DFT results

the reaction CN* → C* + N* on Al/Sc-terminated Al3Sc(111) by harmonic transition-state theory on optB88-vdW//rev-vdW-DF2 (remark: the same calculation in rev-vdW-DF2 missed its lab check on barriers; an adsorbed atom has sunk below the surface) => log10 of the backward rate constant in site⁻¹ s⁻¹ at 300 °C and unit coverages -1.1
amorphous In-Ga-Zn oxide (In:Ga:Zn = 1:2:1), Zn atom (bonded to 4 O; 3.78 Å from the defect) at an O vacancy holding two H (charge 0; as two H on metals; the missing O was bonded to 1 In, 2 Ga and 1 Zn; nearest metals Zn at 1.9 Å, Ga at 2.0 Å, In at 2.2 Å, Ga at 3.0 Å and Ga at 3.2 Å) by r2SCAN (remark: such values missed their lab check; a learned potential made the glass; includes a lasting rearrangement of the glass) => C_Q (e²qQ/h) of ⁶⁷Zn -11.2 MHz, quadrupolar asymmetry parameter η_Q 0.43
gaseous Ag(CO), name: carbonylsilver by PBE0-D3(BJ)//ωB97X-D3(BJ) (remark: not checked against measurements) => first vertical ionization energy 7.16 eV, adiabatic ionization energy 6.60 eV, vertical first electron affinity 1.04 eV, adiabatic electron affinity (optimised anion fragmented but still loosely held together) 1.11 eV, VDE of the anion (dissociated into weakly bound fragments) 1.19 eV
cubic cadmium telluride (F-43m), I on Te's site at the intrinsic stacking fault on (111), charge state +1 by HSE06 on r2SCAN geometries (remark: not checked against measurements) => dopant segregation energy at the site closest to the fault plane, taken from the side of the polar fault with the lower dopant energy, negative values meaning segregation is favored -0.002 eV, minimum segregation energy over sites near the planar fault, for the side of the polar fault on which the defect has the lower energy, negative if bound to the fault -0.006 eV
a free-standing (001) film of 4 cation layers cut from brookite (Pbca) TiO2, indexed on a 9.2 × 5.4 × 5.1 Å cell, bare by r2SCAN+rVV10 (remark: not checked against measurements) => avg. bond length of surface O (CN = 2) 1.85 angstrom, mean net Bader charge of surface O coordinated to 2 metal atoms -1.11 e, avg. bond length of surface O (CN = 3) 1.96 angstrom, mean net Bader charge of surface O coordinated to 3 metal atoms -1.20 e
bare Pt(111), one impact of a neutral 4 eV Xe atom, incident at 45° from the normal, on a line that passes 0.94 Å from Pt at the top and 1.90 Å from Pt at the top, slab at 0 K, at the moment of the greatest force on the projectile by r2SCAN+rVV10 on r2SCAN geometries (remark: not checked against measurements; one trajectory, not a mean) => potential energy V (zero for the slab at rest with the projectile far away) 0.84 eV
α-cristobalite SiO2(101) with 4.9 single silanols per nm², Si atom (in Cl4H2NSi2; bonded to 3 Cl and Si) of the adsorbed product of the step O-Si(SiCl3)Cl2* + NH3 → O-Si(SiCl3)Cl(NH2)* + HCl (earlier: Si2Cl6 binds at O-H and loses Cl as HCl; SiCl3 = trichlorosilyl), coverage 0.61 per nm² by r2SCAN on r2SCAN+rVV10 geometries (remark: the product may have lower forms) => Q_Bader of Si (ground state) 1.97 e, Bader atomic charge q(Si) in the core-hole final state, hole charge counted 1.35 e, screening electrons gained by the adsorbate with the core hole (Bader count, which overstates charge transfer) 0.08
SiBr3CH3 on the Si-terminated (10-12) surface of NbSi2 by rev-vdW-DF2 => d_min(Br–Nb), adsorbate Br to surface Nb 3.09 angstrom, d_C–H of the adsorbed species 1.10 angstrom, d_C–Si of the adsorbed species 1.85 angstrom, max. Si-Br bond length (adsorbate) 2.27 angstrom
cubic PdAl (P213), aluminum vacancy by r2SCAN + dilute-defect thermodynamics (remark: this method missed its lab check on diffusion in compounds) => apparent defect formation energy at 300 °C, stoichiometric composition 1.79 eV, Arrhenius formation energy at 300 °C in Al-rich material (0.2 at.% excess Al) 2.58 eV, Arrhenius formation energy at 300 °C in Pd-rich material (0.2 at.% excess Pd) 1.01 eV
clean Si(001)-2x1, reaction GeH3CH3(g) → GeH2CH3* + H* (dissociative adsorption) at the two atoms of one dimer (bare Si and bare Si), cell cross-section 2.36 nm² parallel to the surface by RPBE//r2SCAN+rVV10 (remark: r2SCAN+rVV10 missed its lab check on barriers) => E_a (relative to the adsorbed state) 0.35 eV, energy of the transition state above the separated reactants 0.23 eV, activation energy of the reverse reaction 2.00 eV
neutral Si atom interacting with a neutral Zn atom in vacuum, different orbitals for different spins, lowest state found by scalar-relativistic r2SCAN => ⟨S²⟩(R = 0.2 Å) 0.81, ⟨S²⟩(R = 0.25 Å) 0.00, ⟨S²⟩(R = 0.3 Å) 0.00, ⟨S²⟩(R = 0.35 Å) 0.00, ⟨S²⟩(R = 0.4 Å) 0.00, ⟨S²⟩(R = 0.45 Å) 0.00
perovskite modification of LaLuO3, P21/m phase, (001) film, biaxial strain of +2%, a ≤ b in pseudocubic notation by PBEsol (remark: not checked against measurements) => cell length a 4.221 angstrom, b-axis lattice constant 4.221 angstrom, unit-cell dimension c 4.075 angstrom, V_f.u. 72.56 Å3, avg. ∠M–X–M (X = anion linking MX₆ octahedra) 142.1 degrees, largest absolute difference between a cell angle and 90° 1.9 degrees
Ti(CH3)(NH)Cl3 + H → Ti(NH)Cl3 + CH4 reaction with all species adsorbed on N/Ti-terminated TiN(100) by harmonic transition-state theory on optB88-vdW//rev-vdW-DF2 (remark: the same calculation in rev-vdW-DF2 missed its lab check on barriers) => common logarithm of the rate constant of the forward reaction in s⁻¹ per site, at 200 °C and unit coverages -0.1, common logarithm of the rate constant of the forward reaction in s⁻¹ per site, at 300 °C and unit coverages 2.0, common logarithm of the rate constant of the forward reaction in s⁻¹ per site, at 400 °C and unit coverages 3.5, log10 of the backward rate constant in site⁻¹ s⁻¹ at 300 °C and unit coverages -10.7
orthorhombic rhodium silicide (Pnma), free-standing 0.31 nm thick (010) film, 2 ML thick by PBEsol + non-self-consistent spin-orbit coupling on rescaled r2SCAN geometries => Fermi-level DOS per atom 0.619 states/(eV atom)
gaseous SnF2(NH2)2⁻, doublet, anion of: diamidodifluorotin by ωB97X-D3(BJ) => r(Sn-F) (center to ligand) 2.068 angstrom, r(Sn-N) (center to ligand) 2.056 angstrom, bond angle ∠(F–Sn–F) 175 degrees, F-Sn-N bond angle 91 degrees, bond angle ∠(N–Sn–N) 111 degrees
fluorinated β-phase Ga2O3(010) with 11.6 F per square nanometre, reaction Ga(py)2* + 3 F* → Ga vacancy + GaF3(py)2(g) (py = pyridine) at a top Ga atom (originally bonded to 3 F and 2 O), simulation cell with a 1.37 nm² cross-section parallel to the surface by r2SCAN+rVV10 (remark: not checked against measurements; a state may be metastable; crowded by its periodic images; the surface is metastable, as it has a lower form) => E_des(etch product) 4.43 eV
theta-copper dialuminide (I4/mcm), ruthenium atom occupying an aluminum lattice site by RPBE (remark: not checked against measurements) => lowest principal value of the force dipole tensor (positive when it dilates the crystal) -8.3 eV, second-largest principal component of the elastic dipole tensor (positive if the defect expands the lattice) -1.5 eV, P_1 (elastic dipole principal values ordered P_1 ≥ P_2 ≥ P_3, positive for dilatation of the crystal) -0.7 eV
4H-silicon carbide (P63mc), chlorine–vacancy complex (Cl_C–V_C), kk configuration on C sites, total magnetic moment 0 μ_B for q = +3 and 1 μ_B for q = +2, metastable configuration for q = +3 by DD-r2SCAN + one-dimensional multiphonon theory with HSE06 coupling (remark: from an extrapolated curve; other routes probably dominate; such values missed their lab check badly, and real capture can be far faster) => electron capture cross section by direct multiphonon emission at 300 K for the defect in charge state +3 4.3e-24 cm²
Al0.5Ga0.5N coherently grown on (0001)-oriented GaN, N atom (bonded to 4 Ga at 1.94 to 1.96 Å; 6.1 Å into the GaN from the interface at the N face (000-1) of GaN) in a stack by r2SCAN ΔSCF on HSE06 geometries (remark: atoms' shifts narrowly missed their lab check; one small model of the interface; the alloy is an ordered stand-in) => N 1s binding energy shift relative to the average inside the GaN layer 0.00 eV
an adatom of Co on free-standing monolayer 2H-MoSe2 by r2SCAN+rVV10 (remark: such values missed their lab check) => charge-state transition level (0/+1) referenced to the VBM 0.78 eV, charge-state transition level (0/+1) under the CBM 0.79 eV, absolute (+1/0) transition level (vacuum level = 0) -4.80 eV, charge-state transition level (-1/0) referenced to the VBM 1.59 eV, charge-state transition level (-1/0) under the CBM -0.02 eV, absolute (0/-1) transition level (vacuum level = 0) -3.99 eV
NH2/NH-terminated β-Si3N4(0001) (6.0 NH2 nm⁻², 6.0 NH nm⁻²), reaction N-H* + SiMe3Cl → N-SiMe2Cl* + CH4 (first ligand exchange), cell cross-section 1.50 nm² parallel to the surface by transition-state theory on rev-vdW-DF2//r2SCAN+rVV10 (remark: r2SCAN+rVV10 missed its lab check on barriers; a higher saddle may lie on the way) => log10(k/s⁻¹) from the adsorbed state at 300 °C -7.9, log10(k/s⁻¹) from the adsorbed state at 400 °C -5.1
1,5-cyclooctadiene (cod) adlayer on Ir(211), 1.82 nm² cell, cod: 1,5-cyclooctadiene by optB88-vdW//rev-vdW-DF2 (remark: not checked against measurements) => integral adsorption energy per adsorbate at 0.5 nm⁻² (negative if bound) -3.19 eV, integral adsorption energy per adsorbate at 1.1 nm⁻² (negative if bound) -3.17 eV, integral adsorption energy per adsorbate at 1.6 nm⁻² (negative if bound) -2.92 eV, integral adsorption energy per adsorbate at 2.2 nm⁻² (negative if bound) -2.77 eV, integral adsorption energy per adsorbate at 2.7 nm⁻² (negative if bound) -2.35 eV, integral adsorption energy per adsorbate at 3.3 nm⁻² (negative if bound) -2.11 eV
charge-compensated Al/Ga co-doped polar orthorhombic Hf0.5Zr0.5O2 (Pca2_1) with Al on 3.12% and Ga on 3.12% of cation sites and vacancies on 1.56% of O sites, unstressed, one Hf15Zr15AlGaO63 SQS, uniform polarization inversion, SA-type oxygen displacement across the cation planes, Pbcm structure on the path by r2SCAN+rVV10 => mean anion shift relative to the cation sublattice 0.750 angstrom, effective charge of an anion over its travel -2.02 e
gaseous SiMe3(OiPr), name: isopropoxytrimethylsilane by ωB97M-V without VV10//ωB97X-D3(BJ) => permanent electric dipole moment 0.99 D
H-covered Ge(001)-2×1, strained by −3.0% in its plane, reaction H* + H* → H2(g) (recombinative desorption) at neighbouring atoms of two dimers in one row (Ge-H and Ge-H), 2.41 nm² cell by transition-state theory on r2SCAN+rVV10 (remark: this method missed its lab check on barriers) => log10(k/s⁻¹) at 300 °C 0.1, log10(k/s⁻¹) at 400 °C 2.3, log10(k/s⁻¹) at 500 °C 3.9
Ru adatom on Ru(0001), 1.5% biaxial tension by PBEsol (remark: the same calculation in r2SCAN+rVV10 missed its lab check on metal adatoms) => adatom binding energy relative to the free atom (negative = bound) -6.397 eV
one Zr atom on a free-standing trigonal-prismatic (1H) TaS2 monolayer missing one S atom from its upper face by r2SCAN+rVV10 on rev-vdW-DF2 geometries (remark: not checked against measurements; noisy, as this method makes the sheet falsely magnetic) => penetration barrier from above, relative to the landing site 2.22 eV, energy barrier for penetration through the sheet from below, measured from the landing site 2.11 eV
polar orthorhombic (Pca21) Hf0.5Zr0.5O2 with Ti on 6.25% of the cation sites, clamped to the polar phase's (001) plane at 0% biaxial strain, in its own lowest orientation, one quasi-random Hf15Zr15Ti2O64 cell by r2SCAN+rVV10 => effective number of nearest neighbors of Ti 5.9, mean bond distance of Ti to its bonded neighbours 2.015 angstrom, effective number of nearest neighbors of Hf 6.8, mean bond distance of Hf to its bonded neighbours 2.130 angstrom, effective number of nearest neighbors of Zr 6.7, mean bond distance of Zr to its bonded neighbours 2.143 angstrom
a free-standing (110) film of 8 cation layers cut from tetragonal (P42/nmc) ZrO2, indexed on a 3.6 × 3.6 × 5.2 Å cell, bare by r2SCAN on r2SCAN+rVV10 geometries (remark: not checked against measurements) => ΔE_bulk of the parent phase relative to the m-phase (P21/c) 79.8 meV per cation
Si-substituted Ge (Fd-3m, dopant site fraction 3.12%, dopant density 1.4×10²¹ cm⁻³), neutral dopants in a periodic supercell, undoped r2SCAN lattice parameters, without SOC, CBM taken at L by r2SCAN (remark: not checked against measurements) => zone-folding-corrected conduction-band group velocity relative to the undoped band's, at the Fermi level that one electron per dopant would give 0.99, spectral weight of the unfolded conduction band at the level corresponding to one electron per dopant 99 %, Si character of the conduction band at the Fermi level corresponding to one electron per dopant 2.5 %, wavefunction weight of the undoped conduction band on the replaced atom, at the nominal Fermi level for one electron per impurity atom 3.1 %
zinc-blende boron phosphide (F-43m), tungsten atom occupying a boron lattice site, charge state +1, 2 unpaired electrons by PBEsol (remark: from a small supercell, whose images affect the defect strongly) => W–P interatomic distance (4 closest P neighbours) 2.26 angstrom, W–P bond-stretching force constant (4 nearest P neighbours) 18.9 eV/Å²
gas-phase reaction e + MgH → Mg⁺ + H + 2e by B2GP-PLYP-D3(BJ)//ωB97X-D3(BJ) (remark: not checked against measurements) => 0 K thermochemical threshold energy 8.77 eV